Calculated properties

KScO2 (space group P63/mmc) by HSE06 => volume per atom 13.7 Å³ per atom
NbVTe4 (space group P-3m1), 3 + 3 superlattice by rev-vdW-DF2 => volume per atom 25.6 Å³ per atom
Sr2CeZrN4 (space group P2/m), (1,1) superlattice by r²SCAN => volume per atom 15.8 Å³ per atom
BaSrLa2N2O2 (space group R3m), 1 + 1 superlattice by PBEsol => volume per atom 18.5 Å³ per atom